DFT results

* NbNi2 [P6/mmm]: AM05 cell volume per atom 12.6 Å^3/atom
* CaZn3S4 [Amm2]: DFT-PBEsol cell volume per atom 21.7 Å^3/atom
* Sc2SSe2 [Immm], -1.5% biaxial strain in the (001) plane: DFT (r2SCAN) cell volume per atom 22.8 Å^3/atom
* Ba2Cu2CoO2S2 [I4/mmm]: PET-OMat-S (machine-learned potential) (remark: doubtful: it relaxed to a cell whose proportions differ from the given one's by over 8%) cell volume per atom 17.7 Å^3/atom
* MgO2 [Pa-3], +1.5% uniaxial strain along [001]: MACE-MPA-0 (machine-learned potential) cell volume per atom 9.9 Å^3/atom
* GaAl5N4P2 [P3m1]: DFT (r2SCAN) cell volume per atom 13.3 Å^3/atom
* Ti4Pt4Pb3Si [Amm2]: PET-OMAD-S (machine-learned potential) cell volume per atom 19.4 Å^3/atom
* In3Al2N4As [R3m], -2% biaxial strain in the (10-10) plane: hybrid DFT (HSE06) cell volume per atom 15.2 Å^3/atom